gaseous Y(SiH3)Cl2, name: dichloro(silyl)yttrium by ωB97X-D3(BJ) => zero-point energy EZP 0.692 eV, harmonic frequency of the softest vibrational mode 29 cm⁻¹, largest harmonic wavenumber 2188 cm⁻¹
slab model of the orthorhombic Pca21 Hf0.5Zr0.5O2 (011) surface (free-standing, 8 cation layers), polar axis c, Hf and Zr in alternate planes, at -3% biaxial strain, bare, faces named by its polarization as cut by r²SCAN on r²SCAN+rVV10 geometries (remark: not checked against measurements) => relative energy of the identically strained bulk counterpart (unstrained monoclinic P21/c bulk taken as zero) 141.7 meV per cation
NiAl (space group Pm-3m), (211) surface, 16.3 Å slab, with a stepped cut in a cell of 4.95 × 8.09 Å, for the Ni atom 0.18 Å below the outermost atom by r²SCAN => net Bader charge -1.66 e, shortest Ni-Al interatomic distance 2.302 Å
α-quartz SiO2, B(Si)–Li(i), charge 0, C1 but nearly C2 symmetry, local vibrational mode: the 2nd highest of 4, mostly of atoms other than the defect's B, in a phonon gap by PBEsol at r²SCAN's lattice (remark: its lab check passed, but had no case like this) => harm. freq. 947 cm⁻¹